Calculated properties

Compound	Symmetry	System	Theory	Magnetization M [μ_B/atom]	measured
MnPd2Sb	P4/mmm	P4/mmm site ordering, fraction of unlike pairs = 33%	PBE	1.0	MnPd2Sb (phase not stated): saturation moment per atom = 1.1 μB
MnFe2Pd3	P4/mmm	+1.5% shear strain between [001] and [100]	LDA	1.7	-